Simulation summary

alpha-quartz SiO2 (P3221), P on Si's site next to a vacancy of Si, net spin 1 μB at charge 0 and 0 μB at charge -1, in a metastable form at charge -1
functional: DFT-HSE06
remark: one vibration describes it poorly; such values missed their lab check
Huang–Rhys factor in charge state 0, starting from the geometry of charge state -1: 59
effective phonon energy at charge 0, 0/-1 configuration coordinate: 30 meV
Huang–Rhys factor in charge state -1, starting from the geometry of charge state 0: 49
effective phonon energy at charge -1, 0/-1 configuration coordinate: 44 meV
luminescence band width at 0 K for capture of a hole by the defect with charge -1: 0.63 eV

InGaZnO4 (P2/m), Al on Ga's site next to interstitial O, with its cations ordered, net spin 1 μB at charge -1 and 0 μB at charge -2, in a metastable form at charge -2
functional: DD-r2SCAN
remark: one charge is never the lowest (negative U); the pair isn't bound at some charges; one vibration describes it poorly; such values missed their lab check
Huang–Rhys factor in charge state -1, starting from the geometry of charge state -2: 59
effective phonon energy at charge -1, -1/-2 configuration coordinate: 22 meV
Huang–Rhys factor in charge state -2, starting from the geometry of charge state -1: 57
effective phonon energy at charge -2, -1/-2 configuration coordinate: 32 meV
luminescence band width at 0 K for capture of a hole by the defect with charge -2: 0.38 eV

corundum (alumina), (Ga_Al + H_i) complex, net spin 0 μB at charge +1 and 1 μB at charge 0, in a metastable form at charge +1
functional: DFT-HSE06
remark: one charge is never the lowest (negative U); one vibration describes it poorly; from an extrapolated curve; such values missed their lab check
Huang–Rhys factor in charge state 0, starting from the geometry of charge state +1: 57

monoclinic gallium oxide, (C_O + H_i) complex, on the O site with 3 Ga neighbours at a mean 1.91 Å, net spin 0 μB at charge +1 and 1 μB at charge 0, in a metastable form at charge +1
functional: DFT-HSE06
remark: a lower electronic state was found; one charge is never the lowest (negative U); one vibration describes it poorly; such values missed their lab check
Huang–Rhys factor in charge state +1, starting from the geometry of charge state 0: 31
effective phonon energy at charge +1, +1/0 configuration coordinate: 82 meV
effective phonon energy at charge 0, +1/0 configuration coordinate: 62 meV

4H-silicon carbide, (Ti_Si + H_i) complex, on the quasi-cubic site of Si, net spin 0 μB at charge +1 and 1 μB at charge 0
functional: DD-r2SCAN
remark: one charge is never the lowest (negative U); one vibration describes it poorly; such values missed their lab check
Huang–Rhys factor in charge state +1, starting from the geometry of charge state 0: 15
effective phonon energy at charge +1, +1/0 configuration coordinate: 40 meV
Huang–Rhys factor in charge state 0, starting from the geometry of charge state +1: 16
effective phonon energy at charge 0, +1/0 configuration coordinate: 34 meV
spectral width of the emission at T = 0 K (e⁻ capture, initial q = +1): 0.31 eV
luminescence band width at 0 K for capture of a hole by the defect with charge 0: 0.30 eV

zinc-blende gallium phosphide, point defect Cl_P, net spin 1 μB at charge +1 and 0 μB at charge 0
functional: DFT-HSE06
remark: one charge is never the lowest (negative U); one vibration describes it poorly; such values missed their lab check
Huang–Rhys factor in charge state +1, starting from the geometry of charge state 0: 110
effective phonon energy at charge +1, +1/0 configuration coordinate: 13 meV
Huang–Rhys factor in charge state 0, starting from the geometry of charge state +1: 29
effective phonon energy at charge 0, +1/0 configuration coordinate: 19 meV

wurtzite zinc oxide (P6_3mc, hexagonal), point defect As_Zn, net spin 1 μB at charge +2 and 0 μB at charge +1
functional: HISS
remark: one charge is never the lowest (negative U); one vibration describes it poorly; such values missed their lab check
Huang–Rhys factor in charge state +2, starting from the geometry of charge state +1: 32
effective phonon energy at charge +2, +2/+1 configuration coordinate: 45 meV
Huang–Rhys factor in charge state +1, starting from the geometry of charge state +2: 52
effective phonon energy at charge +1, +2/+1 configuration coordinate: 30 meV

monoclinic hafnium oxide (P2_1/c, monoclinic), (Si_Hf + H_i) complex, net spin 0 μB at charge +1 and 1 μB at charge 0
functional: HISS
remark: one charge is never the lowest (negative U); one vibration describes it poorly; from an extrapolated curve; such values missed their lab check
Huang–Rhys factor in charge state 0, starting from the geometry of charge state +1: 81

monoclinic zirconia, point defect Ag_Zr, net spin 0 μB at charge +1 and 1 μB at charge 0
functional: DFT-r2SCAN
remark: the same atoms are lower as another defect; the spin is unsure; one charge is never the lowest (negative U); one vibration describes it poorly; from an extrapolated curve; such values missed their lab check
Huang–Rhys factor in charge state +1, starting from the geometry of charge state 0: 37

zinc-blende gallium arsenide (F-43m, cubic), (v_As + H_i) complex, net spin 1 μB at charge +1 and 0 μB at charge 0
functional: HISS
remark: one charge is never the lowest (negative U); one vibration describes it poorly; from an extrapolated curve; such values missed their lab check
Huang–Rhys factor in charge state +1, starting from the geometry of charge state 0: 83

zinc-blende indium phosphide (F-43m, cubic), point defect P_i, net spin 0 μB at charge +3 and 1 μB at charge +2
functional: DFT-HSE06
remark: one charge is never the lowest (negative U); one vibration describes it poorly; such values missed their lab check
Huang–Rhys factor in charge state +3, starting from the geometry of charge state +2: 27
effective phonon energy at charge +3, +3/+2 configuration coordinate: 22 meV
Huang–Rhys factor in charge state +2, starting from the geometry of charge state +3: 41
effective phonon energy at charge +2, +3/+2 configuration coordinate: 17 meV
spectral width of the emission at T = 0 K (e⁻ capture, initial q = +3): 0.18 eV